Q: What does HSE06 on r2SCAN geometries give for an In atom (neighbours O at 2.07, 2.08, 2.21, 2.27, 2.31 and 2.37 Å; nearest metal Zn at 3.06 Å; 4.49 Å from the defect) at an O vacancy (charge +1; the missing O was bonded to 1 In, 1 Ga and 1 Zn; nearest metals Ga at 1.6 Å, Zn at 1.8 Å, In at 2.0 Å, Zn at 3.4 Å and In at 3.4 Å) in a-InGaZnO<sub>4</sub> obtained at a quenching rate of 3 K ps⁻¹ (remark: not checked against measurements; a learned potential made the glass; this method's Ga and In couplings were 30 to 70% too small in two measured radicals; the isotropic part lacks core polarization; this form is never the stable one in HSE06)?
A: The ¹¹⁵In hyperfine tensor average (A<sub>xx</sub> + A<sub>yy</sub> + A<sub>zz</sub>)/3 is 135 MHz, the principal hyperfine parameter A<sub>ii</sub> of ¹¹⁵In (smallest in magnitude) is 131 MHz, the principal ¹¹⁵In hyperfine coupling constant of intermediate magnitude is 131 MHz and the A<sub>max</sub>(¹¹⁵In) (hyperfine principal value of largest magnitude) is 143 MHz.